Simulation summary

When GaAs (space group #216) (under a constant hydrostatic pressure of 4 GPa, in tension along [100], other stresses relaxed, stress and strain counted from the hydrostatic state) is calculated with RPBE, the true tensile stress (at 28.8% tensile strain) is 18.5 GPa, the true tensile stress (at 30% tensile strain) is 18.4 GPa, the true tensile stress (at 31.2% tensile strain) is 18.0 GPa and the true tensile stress (at 32.5% tensile strain) is 17.3 GPa.
We ran r2SCAN on an ordered alloy with Ge on 1 of 8 Si sites in Si (space group Fd-3m) (neutral Si7Ge cell of symmetry P-43m, in tension along [111], other stresses relaxed) and found that its true tensile stress (at 15% tensile strain) is 19.9 GPa, its true tensile stress (at 17.5% tensile strain) is 20.5 GPa, its true tensile stress (at 18.8% tensile strain) is 20.5 GPa, its true tensile stress (at 20% tensile strain) is 20.5 GPa, its true tensile stress (at 21.2% tensile strain) is 20.1 GPa and its true tensile stress (at 22.5% tensile strain) is 19.5 GPa.
We ran PBEsol on an ordered alloy with Sn substituting for 1 of 8 Al atoms in AlN (space group #186) (wurtzite structure, neutral Al7SnN8 cell of symmetry P3m1, in tension along [0001], other stresses relaxed) and found that its true tensile stress (at 13.1% tensile strain) is 29.3 GPa.
When C (space group #227) (under a constant hydrostatic tension of 2 GPa, in tension along [100], other stresses relaxed, stress and strain counted from the hydrostatic state) is calculated with RPBE, the true tensile stress (at 15% tensile strain) is 124.9 GPa, the true tensile stress (at 17.5% tensile strain) is 139.7 GPa, the true tensile stress (at 20% tensile strain) is 152.4 GPa, the true tensile stress (at 22.5% tensile strain) is 163.3 GPa, the true tensile stress (at 25% tensile strain) is 172.5 GPa and the true tensile stress (at 27.5% tensile strain) is 179.8 GPa.
We ran r2SCAN on an ordered alloy with Sc substituting for 1 of 8 In atoms in InP (space group #216) (neutral In7ScP8 cell of symmetry F-43m, in tension along [111], other stresses relaxed) and found that its true tensile stress (at 15% tensile strain) is 12.0 GPa, its true tensile stress (at 16.8% tensile strain) is 12.2 GPa, its true tensile stress (at 17.5% tensile strain) is 12.1 GPa, its true tensile stress (at 18.8% tensile strain) is 11.9 GPa and its true tensile stress (at 20% tensile strain) is 10.6 GPa.
We ran PBEsol on CoSi2 (space group #225) (fluorite-type structure, in uniaxial strain normal to (100), lateral lattice held) (remark: past the first instability in r2SCAN) and found that its true tensile stress (at 27% tensile strain) is 32.3 GPa, its true tensile stress (at 30% tensile strain) is 33.6 GPa, its true tensile stress (at 33% tensile strain) is 34.9 GPa, its true tensile stress (at 36% tensile strain) is 35.9 GPa, its true tensile stress (at 39% tensile strain) is 36.6 GPa and its true tensile stress (at 42% tensile strain) is 37.1 GPa.
When RuAl (space group #221) (under a constant hydrostatic tension of 2 GPa, in tension along [100], other stresses relaxed, stress and strain counted from the hydrostatic state) is calculated with PBEsol, the true tensile stress (at 15% tensile strain) is 22.7 GPa, the true tensile stress (at 16.2% tensile strain) is 22.3 GPa and the true tensile stress (at 17.5% tensile strain) is 21.2 GPa.
We ran r2SCAN on Ir (space group #225) (under a constant hydrostatic pressure of 8 GPa, in tension along [100], other stresses relaxed, stress and strain counted from the hydrostatic state) (remark: past the first instability in r2SCAN) and found that its true tensile stress (at 12.5% tensile strain) is 48.3 GPa, its true tensile stress (at 15% tensile strain) is 52.3 GPa, its true tensile stress (at 17.5% tensile strain) is 54.9 GPa, its true tensile stress (at 20% tensile strain) is 56.4 GPa, its true tensile stress (at 22.5% tensile strain) is 56.9 GPa and its true tensile stress (at 25% tensile strain) is 57.2 GPa.